1. potassium rhodium selenide (KRhSe$_{2}$) (space group P-3m1), (10-10)-oriented surface, 6.6 Å film: HISS+SOC ionisation energy 5.11 eV
2. lithium thallium chloride (Li$_{2}$TlCl$_{3}$), film with its surfaces parallel to the (010) planes, about 8 Å thick (on the ordered crystal's own axes), with Rb for the outermost Tl: r²SCAN ionisation energy 6.25 eV
3. Ag$_{3}$Br$_{2}$Cl$_{2}$ (space group P-1), (100)-oriented surface, 7.8 Å film: mBEEF ionisation energy 6.77 eV
4. SnGe$_{2}$Se$_{2}$Te (space group Cmc2$_{1}$), (110)-oriented surface, 11.4 Å film: DFT-LDA ionisation energy 4.77 eV
5. RbClF (space group I4/mmm), (001)-oriented surface, 9.2 Å film: HSE ionisation energy 6.94 eV
6. cadmium cobalt fluoride (CdCo$_{2}$F$_{6}$) (space group P-31m), (10-11)-oriented surface, 13.2 Å film: r²SCAN ionisation energy 5.84 eV
7. LaOH (space group F-43m), (110) surface, 7.9 Å film: DFT-LDA ionisation energy 4.66 eV
8. ordered GeSe$_{0.5}$Te$_{0.5}$ (space group Cm), (010)-oriented surface, 6.1 Å film: vdW-DF3-opt2 ionisation energy 5.26 eV